Simulation summary

transition-state theory on rev-vdW-DF2//r2SCAN+rVV10 (no better than guessing on published processes) gives the initial uptake of bis(ethylbenzene)molybdenum after the inhibitor (dimethylamino)trimethylsilane (100 Pa; a layer with a one-molecule gap in each cell wherever it stays) on clean TiN(100) vs. a-SiO<sub>2</sub> with 4.1 OH/nm² (partial pressure of the precursor: 10 Pa) (remark: this method missed its lab check on sticking probabilities; first steps on ideal surfaces, not a film's selectivity; one patch of a glass that a learned potential made; the slab has a lower form; this approach missed its lab check on selectivity; uptake on SiO2 is rough; uptake on TiN(100) may be too high) a log₁₀ of the uptake selectivity ratio, TiN(100) over SiO<sub>2</sub>, at 150 °C of 20.7 and a log₁₀ of the uptake selectivity ratio, TiN(100) over SiO<sub>2</sub>, at 250 °C of 16.7.